First-principles data

revTPSS predicts that Mo₄SSe₃Te₄ in Cm (+2.4% shear strain between [010] and [100]) has a computed minimum direct band gap of 1.017 eV.
HSE06 hybrid DFT gives Rb₂MgPo₂ in Ibam a computed minimum direct band gap of 2.332 eV.
HSE06 hybrid DFT gives Pb₂CdSn₃S₆ in C2/m a computed minimum direct band gap of 0.747 eV and a median optical transition energy of 2.983 eV.
DFT-LDA gives Tl₂AgRhCl₆ in Fm3̄m a computed minimum direct band gap of 0.402 eV.
PBEsol+U gives SrAuSeF in P4/nmm a computed minimum direct band gap of 0.249 eV.
HISS gives Ca₆SnSiNF in F4̄3m a computed minimum direct band gap of 0.857 eV, a VRH shear modulus G of 45.68 GPa, an isotropic Young's modulus in the Voigt–Reuss–Hill (VRH) scheme of 106.1 GPa, an elastic constant C11 of 110.0 GPa, an elastic constant C12 of 23.37 GPa and an elastic constant C44 of 47.32 GPa.
GW (G0W0@r2SCAN) predicts that K₃In₂Br₅ in I4/mmm (-3.6% biaxial strain in the (100) plane, other dimensions held) has a computed minimum direct band gap of 2.630 eV.
PBE0@PBE gives Ta₂NbSbO₁₀ in Pm (+1.5% biaxial strain in the (010) plane) a computed minimum direct band gap of 4.580 eV.
GW (G0W0@HSE06) predicts that SrSnTi₂O₆ in R3 (on the lattice of SrSnHf2O6) has a computed minimum direct band gap of 3.566 eV.
r2SCAN0 gives Ru₂As₂TeSe in P1̄ (at 6 GPa) a computed minimum direct band gap of 2.687 eV.
SCAN0 gives ordered Al₀.₅Ga₀.₅N in P3m1 (-1.2% uniaxial strain along [11-20]) a computed minimum direct band gap of 4.753 eV.
r2SCAN+D3(BJ) predicts that Ga₅Al₃Te₃Se₅ in P3m1 has a computed minimum direct band gap of 0.909 eV.
MS2 gives CdAlAsTe in R3m (on the lattice of CdAlSbTe) a computed minimum direct band gap of 0.358 eV.
B3PW91 gives P2-type sodium cobalt oxide (+1.5% shear strain between [1-100] and [0001]) a computed minimum direct band gap of 4.130 eV.
vdW-DF3-opt1 predicts that SrPdO₃ in P6₃/mmc has a computed minimum direct band gap of 1.556 eV.
DFT (PBEsol) gives MgHF in Pmn2₁ a computed minimum direct band gap of 4.737 eV.
rVV10 predicts that SrMgSCl₂ in P2/m has a computed minimum direct band gap of 2.888 eV.
When unstrained GeO2 (hexagonal, quartz type, P3121) is measured, the band gap is 6.6 eV. AM05 gives α-quartz germania in P3₁21 (-2% uniaxial strain along [0001]) a computed minimum direct band gap of 3.108 eV.
r2SCAN+D4 gives C₁₀H₆Cl₂N₄ in P1̄ a computed minimum direct band gap of 1.837 eV.
evGW@r2SCAN gives HgPbF6 in R-3 a computed minimum direct band gap of 4.687 eV.
HSEsol gives scheelite-type zirconium germanate (-1% biaxial strain in the (001) plane) a computed minimum direct band gap of 5.996 eV.
r2SCAN50 gives Ag3AsS4 in Pmn21 (+2.25% shear strain between [100] and [010]) a computed minimum direct band gap of 4.360 eV.
When ZnTe (zinc blende, F-43m) at ambient pressure is measured, the band gap is 2.25 eV. DFT (PBEsol) predicts that zinc telluride (ZnTe) in P6₄22 (at 8 GPa) has a computed minimum direct band gap of 1.100 eV.
rSCAN predicts that LiCa₂AgCl₆ in R3 (+2% biaxial strain in the (0001) plane, other dimensions held) has a computed minimum direct band gap of 4.202 eV.